film of Er3Si5 on Ge(110) by DFT (r2SCAN) → interfacial energy per unit area (γ_int) 0.15 J/m²
orthorhombic PtO2(110) on top of cubic InSb(110) by r²SCAN+rVV10 → work of separation (WoS) 2.04 J/m², closest atomic contact across the interface 2.12 Å, interfacial dipole energy 2.75 eV
Fddd TiGe2(010) on I4/mmm MoSi2(110) by r²SCAN+rVV10 → work of separation (WoS) 2.59 J/m², closest atomic contact across the interface 2.40 Å, contact potential difference (CPD) 0.45 eV
Ag(111)/anatase-type TiO2(101) stack by r²SCAN+rVV10 with HSE06 band edges → n-type SBH 0.20 eV [lab value: Ag on TiO2: Schottky barrier for electrons 0.9 eV (approximate, after annealing in air at 250 C for 1 h, I-V)]
Mn5Si3-type Y5Si3(10-10) on top of tetragonal Ba2Nb5O9(001) by r²SCAN+rVV10 → work of separation (WoS) 2.31 J/m², closest atomic contact across the interface 2.29 Å, contact potential difference (CPD) -0.10 eV
tetragonal CuAl2(110) on top of hexagonal WS2(0001) by r²SCAN+rVV10 (remark: this method failed a lab check: work of separation) → work of separation (WoS) 0.46 J/m²
orthorhombic Cu3Sn(001) on top of trigonal SnSe2(0001) by r²SCAN+rVV10 (remark: this method failed a lab check: work of separation) → work of separation (WoS) 0.49 J/m²
CuPd(110)/Mg-ended KMgF3(001) stack by r²SCAN+rVV10 with HSE06 band edges → n-type SBH 4.94 eV
single-layer GeS on a Ru(10-11) electrode by r²SCAN+rVV10 with HSE06 band edges (remark: the sheet didn't stay whole; this method failed a lab check: a barrier's change between two contacts, against spectra) → n-type SBH 0.802 eV, p-type SBH 1.598 eV
zircon-type HfSiO4(101) on top of cubic CoSi2(110) by r²SCAN+rVV10 (remark: an idealized interface; this method failed its lab check) → high-frequency (clamped-ion) inverse interface capacitance 1.6 m²/F, interface contribution to EOT (frozen ions) 0.6 Å
film of Ta2B on GaN(10-10) by DFT (r2SCAN) → interfacial energy per unit area (γ_int) 1.88 J/m²
W(110) on LaGaO3(120) (orthorhombic perovskite structure) by r²SCAN+rVV10 (remark: the interface didn't stay intact) → interface distance d_int 1.29 Å
O in place of As at the interface of Al0.25Ga0.75As on GaAs(001), 0.78×10¹⁴ per cm² by DFT (r2SCAN) → impurity segregation energy (interface minus bulk GaAs) -0.51 eV, impurity segregation energy (interface minus bulk Al0.25Ga0.75As) -0.01 eV
Ca0.5Pb0.5Zr0.25Hf0.75O3–SrZrO3 heterointerface on a (001) SrZrO3 substrate by a dielectric-dependent hybrid + spin-orbit coupling → valence band discontinuity ΔEv (positive if higher in the first layer) 1.368 eV, theoretical band gap Eg of the first layer 4.430 eV, theoretical band gap Eg of the second layer 5.925 eV
AlxGa1−xP (x = 0.75)–In0.3125Ga0.6875As0.0625P0.9375 heterointerface on a (110) Al0.75Ga0.25P substrate by HSE06 + spin-orbit coupling → conduction band discontinuity ΔEc (positive if higher in the second layer) 0.130 eV, valence band discontinuity ΔEv (positive if higher in the first layer) -0.698 eV, theoretical band gap Eg of the first layer 2.240 eV, theoretical band gap Eg of the second layer 1.672 eV
SiO2/Si(001):Li_i, graded interface, at a coverage of 0.42 × 10¹⁴ atoms cm⁻² by DFT (r2SCAN) (remark: an idealized interface; this method failed its lab check) → dopant segregation energy (interface minus Si bulk) -1.38 eV
amorphous B0.9Sc0.1O1.5 on top of GaN by r²SCAN with hybrid band edges (remark: a learned potential made the glass) → valence band discontinuity ΔEv (positive if higher in the semiconductor) 2.21 eV
Ir(111)/Li2SiO3(100) stack by r²SCAN+rVV10 with HSE06 band edges → n-type SBH 4.38 eV
cubic C(100) on top of fcc Pd(100) by r²SCAN+rVV10 (remark: an idealized interface; this method failed its lab check) → high-frequency (clamped-ion) inverse interface capacitance -1.8 m²/F, interface contribution to EOT (frozen ions) -0.6 Å
eulytite-type Bi4Ge3O12(110) deposited on cubic CdSe(110) by r²SCAN+rVV10 with HSE06 band edges → valence band discontinuity ΔEv (positive if higher in the film) -1.45 eV
single-layer GeS on a NiAl(110) electrode by r²SCAN+rVV10 with HSE06 band edges (remark: the sheet didn't stay whole; this method failed a lab check: a barrier's change between two contacts, against spectra) → n-type SBH 1.231 eV, p-type SBH 1.169 eV
crystalline Ta3Ag on top of amorphous Al2O3, with 7 O/nm² at the interface by DFT (r2SCAN) (remark: a learned potential made the glass) → vacuum work function of the electrode cleaved from the insulator 4.599 eV, work per unit area to separate the interface without relaxation 1.922 J/m²
C2/c GdNbO4(110) on R-3m LiRhO2(0001) by r²SCAN+rVV10 with HSE06 band edges (remark: 4f levels left out) → valence band discontinuity ΔEv (positive if higher in the film) -1.79 eV, conduction band discontinuity ΔEc (positive if higher in the film) 0.01 eV
hexagonal Be(10-10) contact on orthorhombic GeAsSe(001) by r²SCAN+rVV10 with HSE06 band edges (remark: this method failed a lab check: a barrier's change between two metals on one substrate) → n-type SBH 0.76 eV, p-type SBH 1.52 eV